According to PBEsol, a sheet of WMoSe4 (+3% biaxial strain in its plane) (remark: doubtful) has a harmonic average of the effective mass of holes over crystal directions of 0.486 m_e.
At the PBE level, Mg3Zn5Te8 [Pm] shows a harmonic average of the effective mass of holes over crystal directions of 0.352 m_e.